{"compound": "alpha-GeTe", "space_group": "R3m", "system": "Zr incorporated on the Ge sublattice (Zr_{Ge})", "method": "DD-RSH-CAM", "remark": "this charge state isn't settled", "Zr–Te nearest-neighbour bond length for charge +2 [Å]": 2.92, "distance of the Zr atom from the lattice site, charge +2 [Å]": 0.41, "Zr–Te nearest-neighbour bond length for charge 0 [Å]": 2.75, "distance of the Zr atom from the lattice site, charge 0 [Å]": 2.78}
{"compound": "cubic ZnTe", "system": "Zr incorporated on the Zn sublattice (Zr_{Zn})", "method": "HSE06", "Zr–Te nearest-neighbour bond length for charge +2 [Å]": 2.73, "distance of the Zr atom from the lattice site, charge +2 [Å]": 0.13, "Zr–Te nearest-neighbour bond length for charge +1 [Å]": 2.78, "distance of the Zr atom from the lattice site, charge +1 [Å]": 0.12, "Zr–Zn nearest-neighbour bond length for charge 0 [Å]": 2.90, "distance of the Zr atom from the lattice site, charge 0 [Å]": 2.42}
{"compound": "monoclinic As2Te3", "system": "Zr incorporated on the As sublattice (Zr_{As}), at the 4i position with 6 Te nearest neighbours at 2.87 Å on average", "method": "r2SCAN+rVV10", "Zr–Te nearest-neighbour bond length for charge +1 [Å]": 2.85, "distance of the Zr atom from the lattice site, charge +1 [Å]": 0.24, "Zr–As nearest-neighbour bond length for charge -1 [Å]": 2.86, "distance of the Zr atom from the lattice site, charge -1 [Å]": 0.56}